* beta-Ga2O3 (space group C2/m), Cl on O's site next to Li on Ga's site, charge 0, spin 1/2, on the Ga site with 4 O at a mean 1.84 Å and the O site with 3 Ga at a mean 1.91 Å, about C1 symmetry, nucleus: Ga with 4 O at 1.83 to 1.86 Å, 3.28 Å from the atom with the most spin: r2SCAN on HSE06 geometries (remark: the sign means little, as η is near 1) nuclear quadrupole coupling constant (NQCC) of gallium-69 17.7 MHz
* α-GaN, V_N-In_Ga associate, charge +2, spin 1/2, about Cs symmetry, nucleus: Ga with 3 N at 1.88 Å, 3.38 Å from the atom with the most spin: PBEsol on HSE06 geometries nuclear quadrupole coupling constant (NQCC) of gallium-69 93.1 MHz, integrated spin magnetization in the atom's Voronoi volume 0.079 electrons
* 4H-SiC, S_C-Ga_Si associate, 4H polytype, charge 0, spin 1/2, on the hexagonal site of C and the hexagonal site of Si, about C1 symmetry, nucleus: Ga with 3 C at 1.94 to 1.95 Å and 1 S at 2.28 Å, part of the defect, 3.63 Å from the atom with the most spin: DD-PBE0 on HSE06 geometries (remark: may not be the lowest state of this charge; the cell is far too small for this state; sensitive to the k-mesh) nuclear quadrupole coupling constant (NQCC) of gallium-69 69.0 MHz, integrated spin magnetization in the atom's Voronoi volume 0.000 electrons
* alpha-Al2O3 (space group R-3c), C on Al's site next to Ga on Al's site, charge 0, spin 1/2, about C1 symmetry, nucleus: Ga with 6 O at 1.79 to 2.23 Å, part of the defect, 3.18 Å from the atom with the most spin: r2SCAN on HSE06 geometries (remark: this charge is never the stable one; the sign means little, as η is near 1) nuclear quadrupole coupling constant (NQCC) of gallium-69 -28.6 MHz
* InGaZnO4 (space group P2/m), substitutional technetium on the gallium site, Ga and Zn ordered in rows, charge +1, spin 3/2, about Cs symmetry, nucleus: Ga with 4 O at 1.88 to 1.91 Å, 3.2 Å from the atom with the most spin: r2SCAN on HSE06 geometries nuclear quadrupole coupling constant (NQCC) of gallium-69 -9.85 MHz, integrated spin magnetization in the atom's Voronoi volume 0.011 electrons
* alpha-quartz SiO₂ (space group P3₂21, no. 154), Ga_Si-As_Si associate, charge -1, spin 1/2, about C1 symmetry, nucleus: Ga with 4 O at 1.80 to 1.82 Å, part of the defect, 3.25 Å from the atom with the most spin: r2SCAN on HSE06 geometries (remark: this charge is never the stable one) nuclear quadrupole coupling constant (NQCC) of gallium-69 7.05 MHz, integrated spin magnetization in the atom's Voronoi volume 0.007 electrons
* wurtzite AlN (space group P6₃mc, no. 186), V_Al-Ga_Al associate, charge 0, spin 3/2, about Cs symmetry, nucleus: Ga with 4 N at 1.92 to 1.95 Å, part of the defect, 3.75 Å from the atom with the most spin: HSE06 nuclear quadrupole coupling constant (NQCC) of gallium-69 -7.86 MHz, asymmetry parameter η 0.52, integrated spin magnetization in the atom's Voronoi volume -0.002 electrons, net s-electron spin within the atom's projector augmented-wave sphere -0.004 electrons, PAW-sphere p spin population of the atom -0.007 electrons, Nd↑ − Nd↓ in the atom's PAW sphere 0.009 electrons